Computed values

Formula	Space group	Method	Lowest optical phonon at the zone centre (negative if imaginary) [cm⁻¹]
monoclinic TiTa2NbO8	C2/m	PET-OMat-S (machine-learned potential)	-77.48